reaction Si3H8* + Cl* → SiH3SiH2SiH2* + HCl* on Si-terminated C54-TiSi2(111) precovered with 10.3 Cl per nm², surface cell area 1.36 nm²; optB88-vdW//rev-vdW-DF2 (remark: not checked against measurements; the surface itself rearranges; the layer rearranges into a lower form than its reference; an adsorbed state may be short-lived; it may split as it lands; the layer has a lower arrangement that the search missed; may include a further rebuilding of the surface); reaction energy for separately adsorbed reactants and products 0.98 eV
the reaction CH3N(CH3)CHCHN(CH3)CH3* → CH3N(CH2)CHCHN(CH3)CH3* + H* on Ni-terminated δ-Ni2Si(100) (axes b < a < c); rev-vdW-DF2 (remark: not checked against measurements); reaction energy for separately adsorbed reactants and products 0.14 eV
Al(C2H5)3F* → Al(C2H5)3* + F* on the Al-terminated Al3Ta(110) surface; r2SCAN+rVV10//rev-vdW-DF2 (remark: this method puts whole depositions too far uphill); reaction energy for separately adsorbed reactants and products 0.00 eV
W(110) with its terrace covered by 0.9 Cl per nm², etch step *WOCl + *Cl → WOCl2(g) (the W is an adatom, and takes Cl from the terrace), 1.13 nm² surface cell; rev-vdW-DF2//r2SCAN+rVV10 (remark: not checked against measurements); ΔEr for forming the adsorbed products, before they desorb 1.01 eV; energy of reaction forming the adsorbed product, lowest-energy structure found 0.92 eV
amorphous Hf2Si2O5N2, reaction Hf-O + H2O → Hf-OH + H-O of one molecule with one Hf-O bond, at one 2.36 Å bond picked as typical, with the attacked Hf bonded to 6 O and 1 N, and the leaving O to 3 Hf at angles of 91° and 124° to the bond; r2SCAN+rVV10 (remark: this method missed its lab check on reaction energies; a learned potential made the glass; other bonds change too; the search is unsure in glasses with a metal); energy change on reaction, starting from the free gas and the gas-free glass (negative when favoured) 0.78 eV
Si(100)-(2×1), with one F on each dimer atom, etch step (*Ge)SiF3 → *GeF + SiF2(g) (SiF2 leaving; once the site has reacted with 2 F2; Ge in place of three of the site's Si neighbours), 1.18 nm² cell; HSE06-D3(BJ)//r2SCAN+rVV10 with a ωB97M-V cluster correction (remark: r2SCAN+rVV10 missed its lab check on desorption); reaction energy with the separated products as the final state 3.18 eV; energy of the desorbed gaseous product relative to its adsorbed state 0.57 eV
CNH* dissociation to CN* + H* on Si-terminated PtSi(011) (cell axes ordered b < a < c); optB88-vdW//rev-vdW-DF2 (remark: not checked against measurements); reaction energy for separately adsorbed reactants and products -1.13 eV
a-SiO2 with a surface OH coverage of 4.1 per nm², reaction O-H* + HfCp(NMe2)3 → O-Hf(C5H5)(NMe2)2* + HNMe2 (HfCp(NMe2)3 = (cyclopentadienyl)tris(dimethylamido)hafnium) at a full inhibitor layer of butyl(dimethylamino)dimethylsilane (bound by SiMe2(nBu)(NMe2) + H* → SiC6H15* + C2H7N; 2.1 per nm²), 1.45 nm² supercell; rev-vdW-DF2//r2SCAN+rVV10 (remark: not checked against measurements; a spectator ligand has slipped on or left its metal; one patch of a glass that a learned potential made; the slab has a lower form); E(adsorbed products) − E(separated reactants) 0.24 eV